the reaction Ru(tmm)(CO)* → Ru(tmm)* + CO* on Al/Ru-terminated RuAl(110) (tmm: trimethylenemethane) was studied in harmonic transition-state theory on rev-vdW-DF2 (remark: this method missed its lab check on barriers), where its base-10 logarithm of the forward reaction rate constant in s⁻¹ at 200 °C equals 9.9, its base-10 logarithm of the forward reaction rate constant in s⁻¹ at 300 °C equals 10.4, its base-10 logarithm of the forward reaction rate constant in s⁻¹ at 400 °C equals 10.7 and its common logarithm of the rate constant of the back reaction in s⁻¹ per site, at 300 °C and unit coverages equals 8.2.